{"formula": "aqueous conversion of [Ni(C6H6NO6)(H2O)2]⁻ (octahedral, triplet, ligand bound by 1 amine N and 3 carboxyl O) to [Ni(C6H6NO6)(H2O)3]⁻ (octahedral, triplet, ligand bound by 1 amine N and 2 carboxyl O)", "case": "balanced by liquid water; ligand, in any protonation state: nitrilotriacetate", "xc": "PBE0-D3(BJ)/SMD//B3LYP-D4 with no outer waters", "remark": "not checked against measurements", "standard-state Gibbs free energy change (25 °C) [kJ mol⁻¹]": 25.2}
{"formula": "gas-phase reaction e + AlCl₃(OH₂) → AlCl₂(OH₂) + Cl⁺ + 2e", "xc": "ωB97M-V//ωB97X-D3(BJ)", "remark": "not checked against measurements", "minimum energy thermochemically required for the reaction at 0 K [eV]": 18.32}
{"formula": "aqueous species Ru(P₂O₇)(H₂O)₄⁻", "case": "octahedral, doublet, ligand bound by 2 phosphoryl O; ligand, in any protonation state: pyrophosphate", "xc": "B3LYP-D4/C-PCM with 12 explicit outer waters", "average bond distance between Ru and the phosphoryl O of the ligand [Å]": 2.006, "average ruthenium–water bond length [Å]": 2.092, "number of hydrogen bonds accepted from the solute by outer-shell water molecules": 6, "count of accepted hydrogen bonds from outer-sphere water": 10}
{"formula": "gas-phase reaction SnCl3(acac) → SnCl2(acac) + Cl", "case": "acac: acetylacetonato", "xc": "a collision-limit estimate on ωB97M-V//PBE0-D3(BJ)", "remark": "not checked against measurements", "upper bound on log10(k∞/s⁻¹) at 200 °C": -20.8, "upper bound on log10(k∞/s⁻¹) at 300 °C": -14.2, "upper bound on log10(k∞/s⁻¹) at 400 °C": -9.5}
{"formula": "Dy2O3", "sg": "Ia-3", "case": "P on O's site", "xc": "r2SCAN with HSE06 band edges", "remark": "this method missed its lab check on levels", "zero-phonon line for hole capture in charge state -1 [eV]": 3.24, "d_FC (hole capture, initial charge state -1) [eV]": 0.83, "average phonon energy for hole capture in charge state -1 [meV]": 49, "Huang–Rhys factor S (lower bound, hole capture, q = -1)": 17.1, "classical activation energy for non-radiative capture of a hole by the defect with charge -1 [eV]": 1.73, "photoluminescence linewidth at 300 K for recombination of a valence-band hole with the defect in charge state -1 [eV]": 0.55}
{"formula": "gas-phase oxidative addition CoCp(CO) + H2O → CoHCp(OH)(CO)", "xc": "CCSD(T)//ωB97X-D3(BJ)", "remark": "the same calculation in ωB97M-V missed its lab check on activation energies; a large T1 diagnostic; its basis overbinds saddles with such heavy atoms, so the barrier is probably too low", "Δ‡H at 298 K (singlet PES, referenced to separated reactants) [kJ mol⁻¹]": 47.8}
{"formula": "CH₃O(a) → HCHO(a) + H(a) step on the C49-TiSi₂(021) slab terminated by Si (bulk cell with a < c < b)", "xc": "rev-vdW-DF2", "TS C···H distance (bond cleavage) [Å]": 1.59, "magnitude of the imaginary frequency at the transition state in the rigid-slab approximation [cm-1]": 753, "net adsorbate charge at the transition state from Bader analysis [e]": -1.44, "ZPE correction to the forward barrier [eV]": -0.17}
{"formula": "Cu", "sg": "Fm-3m", "case": "solute Ag on the (100) surface, unreconstructed, with the step along [011], on the vicinal (9 -1 1) surface with terraces 11.4 Å wide, one Ag per 7.6 Å of step, with Ag in place of a top-layer Cu atom at the step's foot", "xc": "PBEsol", "height relative to the unrelaxed step edge [Å]": -1.50, "signed horizontal distance from the ideal, unrelaxed step edge (downhill positive) [Å]": 1.43, "d_min(Ag-Cu) [Å]": 2.54}
{"formula": "β-Ga₂O₃ film (C2/m phase, (001) orientation, free-standing, 6 cation layers)", "case": "12.2 × 3.0 × 5.8 Å cell setting, 2×1 lateral supercell, uptake of 2 NH₃ per 37 Å² of each surface", "xc": "r2SCAN+rVV10", "remark": "not checked against measurements; sensitive to the arrangement of H", "average cation–NH₂ bond length for NH₂ coordinated to 1 cation on the higher-vacuum-level face [Å]": 1.90, "atoms-in-molecules (AIM) charge averaged over NH₂ species bonded to 1 cation on the face with the higher-lying vacuum level [e]": -0.53, "avg. bond length of NH₂ bound to 2 cations (higher-E_vac face) [Å]": 1.99, "average Bader charge of NH₂ bonded to 2 cations on the surface with the higher vacuum level [e]": -0.52, "average M–O_3c bond length at the higher-vacuum-level surface [Å]": 1.87, "average Bader charge of 3-fold cation-coordinated oxygen at the higher-vacuum-level surface [e]": -1.30}
{"formula": "wet-etch step in which aqueous F⁻ breaks the Si-O bond of the SiO₂ cluster model Si(OSiH₃)₂(OCH₃)-OSiH₃", "case": "1 M etchant, 3 more waters treated explicitly, associative channel", "xc": "LC-ωPBE-D3(BJ)/SMD//B3LYP-D4", "remark": "this method missed its lab check; in ωB97M-V/SMD it lies below a neighboring minimum, so is no barrier from that side", "ΔG‡(TS1) vs. separated reactants (Si–F formation, 25 °C) [kJ mol⁻¹]": 49.0}
{"formula": "CoAl", "sg": "Pm3̄m", "case": "free-standing 3.99 nm thick (110) film, conduction along [001] at 300 K, 20 atomic planes thick", "xc": "PBEsol", "remark": "not checked against measurements", "ballistic conductance per width G/W at -0.2 eV relative to the Fermi level [G₀/nm]": 25.3, "ballistic conductance per width G/W at -0.1 eV relative to the Fermi level [G₀/nm]": 24.5, "ballistic conductance per width G/W at +0.1 eV relative to the Fermi level [G₀/nm]": 31.0, "ballistic conductance per width G/W at +0.2 eV relative to the Fermi level [G₀/nm]": 40.9}
{"formula": "amorphous In-Ga-Zn oxide (In:Ga:Zn = 2:1:1)", "case": "Ga atom (with a share of the trapped electrons; neighbours O at 1.83, 1.87 and 1.89 Å; nearest metal In at 2.62 Å; 4.23 Å from the defect) at interstitial H (charge -1; as a hydroxyl; nearest metals In at 2.8 Å, In at 2.8 Å, In at 2.9 Å, In at 3.0 Å and In at 3.1 Å)", "xc": "r2SCAN ΔSCF", "remark": "not checked against measurements; a learned potential made the glass; it may ionize in a larger cell; metals trap two of the electrons, and in HSE06 such forms are almost never as stable as charge +1; includes a lasting rearrangement of the glass; without the cell's charged background, about 0.2 eV higher per unit of positive charge", "XPS chemical shift ΔE_b of the Ga 2p level relative to its mean in the defect-free film [eV]": -0.78}
{"formula": "alpha-quartz SiO₂", "case": "point defect Be(Si), net magnetization 1 μB (q = +1), 0 μB (q = 0)", "xc": "DD-r2SCAN", "remark": "the same atoms are lower as another defect; the spin is unsure", "E(+1/0) - E_VBM [eV]": 2.31, "E_CBM - E(+1/0) [eV]": 8.27}
{"formula": "monoclinic HfO2", "sg": "P21/c", "case": "interstitial F next to interstitial H, net spin 1 μB at charge -1 and 0 μB at charge -2, in a metastable form at charge -2", "xc": "HISS", "remark": "one charge is never the lowest (negative U); a lower electronic state was found; the pair isn't bound at some charges; one charge would lose its carrier to a band; the host also self-traps holes; such values missed their lab check", "photoluminescence linewidth at 0 K for recombination of a valence-band hole with the defect in charge state -2 [eV]": 0.49}
{"formula": "a-Si₃N₄ slab terminated by NH₂ (4.3 nm⁻²) and NH (4.3 nm⁻²)", "case": "bis(ethylcyclopentadienyl)ruthenium adsorbed on a full inhibitor layer of 2,2,6,6-tetramethyl-3,5-heptanedione (enol) (bound by Hthd + NH2* → C11H19O2* + NH3; 1.7 per nm²), less one molecule per cell,, surface cell area 1.16 nm²", "xc": "transition-state theory on ωB97M-V//r2SCAN+rVV10", "remark": "not checked against measurements; crowded by its periodic images; one patch of a glass that a learned potential made; the reference layer relaxed to a lower form; the slab has a lower form; with estimated vibrations", "molecular desorption activation energy from the local Arrhenius slope at 250 °C [eV]": 1.10, "lg(k_des/s⁻¹), molecular desorption, T = 150 °C": 5.1, "lg(k_des/s⁻¹), molecular desorption, T = 250 °C": 7.7, "lg(k_des/s⁻¹), molecular desorption, T = 350 °C": 9.3}
{"formula": "WF₆ on the 0.5 ML threefold-O (2×1) precovered Mo(110) surface", "case": "adsorbed as the whole molecule, 0.89 per square nanometre", "xc": "vdW-DF2", "remark": "not checked against measurements", "adsorption energy, negative when adsorption is favourable [eV]": -0.34}